{"formula": "Si–Si bond rupture in aqueous medium with H₃PO₄ as the etching species (silicon represented by the cluster Si(OH)₃–SiH₃)", "case": "plus 3 explicit H2O, etchant conc. 1 M, proceeding associatively", "xc": "r2SCAN-D4/SMD//B3LYP-D4", "remark": "this method missed its lab check", "Gibbs energy barrier at 25 °C (largest rise from the reactants or any minimum reached first) [kJ/mol]": 91.7, "log10 of the Eyring rate per bond in s⁻¹ (25 °C, 1 mol/L of etchant)": -3.3}
{"formula": "bare C54-TiSi2(001)", "case": "N atom (bonded to 2 C and Si, and to Ti of the surface; one of 2 alike) of intact adsorbed SiH2(NEt2)2, coverage 0.64 per nm²", "xc": "RPBE ΔSCF on r2SCAN+rVV10 geometries", "remark": "its lab check passed, but had no case like this; the thin slab distorts; the surface is metastable, as it has a lower form; partly dissociated, with a bond stretched by over 18%", "core-level N 1s binding energy (from the Fermi level, calibrated to one measured line) [eV]": 398.26}
{"formula": "InP(100)-(2×2), ending in P dimers with one H each", "case": "etch step *PH + HF(g) → F (on 2 In) + *PH-H (HF splitting its H-F bond), 1.39 nm² cell", "xc": "ωB97M-V//r2SCAN+rVV10", "remark": "not checked against measurements", "activation barrier (from the adsorbed state) [eV]": 0.72, "transition-state energy (relative to the separated reactants) [eV]": 0.38, "reverse barrier [eV]": 0.95}
{"formula": "wurtzite Al₀.₆₇Sc₀.₃₃N with Be on 18.8% of the cation sites and compensating vacancies on 6.25% of the N sites", "case": "zero stress, single Al₂₃Sc₁₆Be₉N₄₅ SQS, monodomain state", "xc": "r2SCAN+rVV10", "remark": "this method missed its lab check", "piezoelectric constant d33 [pm/V]": 30.4, "piezoelectric constant d31 [pm/V]": -10.7, "piezoelectric constant d15 [pm/V]": -0.8, "piezoelectric constant d33,f of a clamped film (along c) [pm/V]": 15.79}